crystal, symmetry, system, theory, remark, result
dicalcium cuprate, Immm, "Cu 2p XPS peak, reference: copper, in space group 225", r2SCAN meta-GGA, "Divalent Cu's line probably comes out about 2 eV too low, so even the shift's sign may be wrong", binding energy relative to the valence band maximum 932.04 eV; BE shift -0.66 eV; final-state screening contribution to the chemical shift -0.93 eV
BaLaAuTe2S, Cmcm, 197Au Mössbauer spectrum, r2SCAN+rVV10, -, nuclear quadrupole splitting of Au -0.75 mm/s; Au-site Vzz -7.02 ×10²¹ V/m²; η of the EFG at Au 0.13